Calculated properties

formula  space group  case  theory  remark  result
Ag₂BeSnS₄  I4̄  -  r²SCAN  signs depend on the cell's orientation  SHG coefficient d31 35.1 pm/V; SHG coefficient d14 25.2 pm/V
BaAsSe2  C2  -  r2SCAN and r2SCAN+rVV10  signs depend on the cell's orientation  linear electrooptic coefficient r41 (electronic only) -1.18 pm/V; linear electrooptic coefficient r22 (electronic only) -0.37 pm/V; linear electrooptic coefficient r61 (electronic only) 3.39 pm/V; linear electrooptic coefficient r52 (electronic only) -0.76 pm/V; linear electrooptic coefficient r43 (electronic only) 0.01 pm/V; linear electrooptic coefficient r32 (electronic only) -0.03 pm/V
ZrSnTe₄  Cmc2₁  -  r2SCAN+rVV10 and r2SCAN  -  maximum squared thickness-shear coupling factor 3.6 %; max. e31,f (clamped film) 0.21 C m⁻²; maximum energy harvesting figure of merit 0.41 GPa
K2AuBi  Cmcm  electrons  r2SCAN + SOC  The undoped crystal's own electrons and holes change the coefficient by 10 μV/K or more up to 10¹⁸ per cm³ at 900 K, and the second set's often at heavier doping and lower temperature too. Those values hang on the gap, and on giving electrons and holes the same relaxation time. r2SCAN usually makes a gap too narrow. HSE06 gives these bands a gap of 1.28 eV  thermopower at 600 K for a doping level of 1e+18 cm⁻³ -519 uV/K; thermopower at 600 K for a doping level of 1e+19 cm⁻³ -324 uV/K; thermopower at 600 K for a doping level of 1e+20 cm⁻³ -158 uV/K; thermopower at 600 K for a doping level of 1e+21 cm⁻³ -81 uV/K
barium metavanadate  P3̄1m  mobile electrons  HSE06 + SOC  -  thermopower at 900 K for a doping level of 1e+18 cm⁻³ -778 uV/K; thermopower at 900 K for a doping level of 1e+19 cm⁻³ -580 uV/K; thermopower at 900 K for a doping level of 1e+20 cm⁻³ -381 uV/K; thermopower at 900 K for a doping level of 1e+21 cm⁻³ -184 uV/K
CuPt-ordered Ga₀.₅Al₀.₅As  -  -  r²SCAN  -  maximum squared thickness-shear coupling factor 0.4 %; max. e31,f (clamped film) 0.16 C m⁻²; maximum energy harvesting figure of merit 0.2 GPa
SrAg2SnSe4  I222  electrons  r2SCAN + SOC  The undoped crystal's own electrons and holes change the coefficient by 10 μV/K or more up to 10¹⁹ per cm³ at 600 K and up to 10¹⁹ at 900 K, and the second set's often at heavier doping and lower temperature too. Those values hang on the gap, and on giving electrons and holes the same relaxation time. r2SCAN usually makes a gap too narrow. HSE06 gives these bands a gap of 0.62 eV  thermopower at 300 K for a doping level of 1e+18 cm⁻³ -321 uV/K; thermopower at 300 K for a doping level of 1e+19 cm⁻³ -150 uV/K; thermopower at 300 K for a doping level of 1e+20 cm⁻³ -43 uV/K; thermopower at 300 K for a doping level of 1e+21 cm⁻³ -57 uV/K
Gd4Zr3O12  P-1  -  r²SCAN  without LO-TO splitting  highest Γ-point phonon frequency 707 cm⁻¹
NbVO₄  C2/m  at T = 300 K  r2SCAN+U  -  ω at 50% κph accumulation 81 cm⁻¹; ω at 90% κph accumulation 276 cm⁻¹
CsLiHgS2  Cmme  -  r2SCAN+rVV10  -  root-mean-square displacement of Cs along one axis at 298 K 0.162 angstrom; root-mean-square displacement of Li along one axis at 298 K 0.152 angstrom; root-mean-square displacement of Hg along one axis at 298 K 0.137 angstrom; root-mean-square displacement of S along one axis at 298 K 0.141 angstrom
Sr5As3F  I4/mcm  -  r2SCAN and r2SCAN+rVV10  -  high-frequency dielectric constant ε∞ 7.43; ε_ion 16.5; index of refraction (n) 2.73; n_max − n_min 0.108; electronic zero-frequency reflectivity R(0) 0.215; electronic dipole polarizability 41.4 Å³ per formula unit
Ga₂Si₂O₇  P2₁/c  p-type conduction  HSE06 + SOC  The holes are so heavy that they may hop rather than move in bands, which the calculation assumes  thermopower at 900 K for a doping level of 1e+18 cm⁻³ 876 uV/K; thermopower at 900 K for a doping level of 1e+19 cm⁻³ 678 uV/K; thermopower at 900 K for a doping level of 1e+20 cm⁻³ 480 uV/K; thermopower at 900 K for a doping level of 1e+21 cm⁻³ 281 uV/K
Ba₂ZnOsO₆  Fm3̄m  -  r²SCAN  -  net magnetization 0.2 μ_B/atom
Rh3InPbS2  R-3m  -  r²SCAN  -  total DOS at the Fermi energy calculated with SOC 0.23 per eV per atom
scandium(III) selenide  R3̄m  at T = 600 K  r2SCAN+rVV10  -  median group velocity of heat-carrying phonons along the direction of lowest thermal conductivity 1.6 km s⁻¹; median relaxation time τ of the heat carriers in the most thermally resistive direction 28 ps
2H-copper indium oxide  -  p-type conduction  r2SCAN + SOC  The undoped crystal's own electrons and holes change the coefficient by 10 μV/K or more up to 10¹⁹ per cm³ at 600 K and up to 10²⁰ at 900 K, and the second set's often at heavier doping and lower temperature too. Those values, of which some even have their sign reversed, hang on the gap, and on giving electrons and holes the same relaxation time. r2SCAN usually makes a gap too narrow. HSE06 gives these bands a gap of 1.68 eV  maximum PF/τ at 300 K 46 ×10¹⁰ W/(m K² s); maximum PF/τ at 600 K 70 ×10¹⁰ W/(m K² s); maximum PF/τ at 900 K 79 ×10¹⁰ W/(m K² s)
K₆MgO₄  P6₃mc  -  r²SCAN  -  root-mean-square displacement of K along one axis at 0 K 0.060 angstrom; root-mean-square displacement of Mg along one axis at 0 K 0.052 angstrom; root-mean-square displacement of O along one axis at 0 K 0.067 angstrom
WMo₃Se₄S₄  P3m1  mobile electrons  r2SCAN + SOC  The undoped crystal's own electrons and holes change the coefficient by 10 μV/K or more up to 10¹⁸ per cm³ at 600 K and up to 10¹⁹ at 900 K, and the second set's often at heavier doping and lower temperature too. Those values hang on the gap, and on giving electrons and holes the same relaxation time. r2SCAN usually makes a gap too narrow. HSE06 gives these bands a gap of 0.90 eV  thermopower at 300 K for a doping level of 1e+18 cm⁻³ -474 uV/K; thermopower at 300 K for a doping level of 1e+19 cm⁻³ -276 uV/K; thermopower at 300 K for a doping level of 1e+20 cm⁻³ -88 uV/K; thermopower at 300 K for a doping level of 1e+21 cm⁻³ -43 uV/K
half-Heusler HfPdSn  F4̄3m  -  r2SCAN + SOC  The undoped crystal's own electrons and holes change the coefficient by 10 μV/K or more up to 10¹⁹ per cm³ at 600 K and up to 10²⁰ at 900 K, and the second set's often at heavier doping and lower temperature too. Those values, of which some even have their sign reversed, hang on the gap, and on giving electrons and holes the same relaxation time. HSE06 gives these bands a gap of 0.57 eV  intrinsic σ/τ at 300 K 0.00061 ×10¹⁸ per Ω m s; intrinsic σ/τ at 600 K 0.15 ×10¹⁸ per Ω m s; intrinsic σ/τ at 900 K 1.2 ×10¹⁸ per Ω m s
K₂Pt  Fm3̄m  p-type conduction  r2SCAN + SOC  The undoped crystal's own electrons and holes change the coefficient by 10 μV/K or more up to 10¹⁸ per cm³ at 600 K and up to 10²⁰ at 900 K, and the second set's often at heavier doping and lower temperature too. Those values, of which some even have their sign reversed, hang on the gap, and on giving electrons and holes the same relaxation time. HSE06 gives these bands a gap of 1.79 eV; The holes are so heavy that they may hop rather than move in bands, which the calculation assumes  thermopower at 900 K for a doping level of 1e+18 cm⁻³ -662 uV/K; thermopower at 900 K for a doping level of 1e+19 cm⁻³ -168 uV/K; thermopower at 900 K for a doping level of 1e+20 cm⁻³ 504 uV/K; thermopower at 900 K for a doping level of 1e+21 cm⁻³ 326 uV/K
Sr₂SnBiP  P2₁/m  p-type conduction  HSE06 + SOC  -  thermopower at 300 K for a doping level of 1e+18 cm⁻³ 417 uV/K; thermopower at 300 K for a doping level of 1e+19 cm⁻³ 230 uV/K; thermopower at 300 K for a doping level of 1e+20 cm⁻³ 108 uV/K; thermopower at 300 K for a doping level of 1e+21 cm⁻³ 28 uV/K
CsGdZnTe₃  Cmcm  at T = 300 K  r2SCAN+rVV10  -  κph 1.1 W/(m·K); isotope-pure lattice thermal conductivity (LTC) 1.1 W/(m·K); lattice contribution to the thermal conductivity with 100 nm grains 0.87 W/(m·K); lattice thermal diffusivity (D_lat) 0.94 mm²/s; isochoric volumetric heat capacity 1.13 MJ/(m³ K); anharmonic linewidth/frequency (heat-capacity-weighted, %) 2.4
Ag₂AlBO₄  I4̄  -  r²SCAN  -  root-mean-square displacement of oxygen along the c axis at 298 K 0.095 angstrom; square root of the mean-square displacement (MSD) of O along an axis normal to c at 298 K 0.086 angstrom
YPdGa₂  Cmcm  -  r²SCAN  -  ω_max 237 cm⁻¹; average phonon frequency ⟨ω⟩ 140 cm⁻¹; Debye temperature from the mean phonon frequency 268 K; maximum phonon gap 8 cm⁻¹; zero-point energy 26.0 meV/atom; constant-volume specific heat capacity at 298 K 0.286 J/g·K
PbCl2-type thorium disulfide  -  -  r²SCAN  -  high-frequency dielectric constant ε∞ 8.40; ε_ion 19.0; index of refraction (n) 2.90; n_max − n_min 0.020; electronic zero-frequency reflectivity R(0) 0.237; electronic dipole polarizability 11.5 Å³ per formula unit
CuTi₂O₅  C2/c  -  r²SCAN  -  Cu phonon band center 193 cm⁻¹; Ti phonon band center 310 cm⁻¹; O phonon band center 431 cm⁻¹
MgCd3Te4  Amm2  -  r2SCAN + SOC  -  intrinsic Seebeck coefficient at 900 K with DOS scattering -739 uV/K
Sr₂SnTe₃  Immm  -  HSE06 + SOC  -  thermoelectric power of the undoped crystal parallel to the a axis at 900 K -336 uV/K; Sb (undoped, 900 K) -403 uV/K; undoped c-axis Seebeck coefficient at 900 K 616 uV/K
SrAg₂GeSeS₃  P1  -  HSE06  -  high-frequency dielectric constant ε∞ 5.91; index of refraction (n) 2.43; n_max − n_min 0.228; electronic zero-frequency reflectivity R(0) 0.174; electronic dipole polarizability 27.7 Å³ per formula unit
NaYGeO4  Pnma  -  r²SCAN  -  conduction-band Fröhlich electron–phonon coupling constant 2.05; conduction-band polaron binding energy 138 meV; electron polaron mass 0.68 m₀; hole Fröhlich coupling constant 6.25; mean longitudinal optical phonon energy 65 meV
Y₅AgS₈  I4̄  -  r²SCAN  -  stiffness coefficient c11 119 GPa; stiffness coefficient c12 23.2 GPa; stiffness coefficient c13 45.7 GPa; stiffness coefficient c33 153 GPa; stiffness coefficient c44 32.9 GPa; stiffness coefficient c66 11.0 GPa
Mg(BF4)2  C2/m  -  r2SCAN+rVV10  -  vibrational free energy at 50 K 85 meV/atom; vibrational free energy at 100 K 83 meV/atom; vibrational free energy at 200 K 73 meV/atom; vibrational free energy at 298 K 57 meV/atom; vibrational free energy at 600 K -27 meV/atom; vibrational free energy at 1000 K -189 meV/atom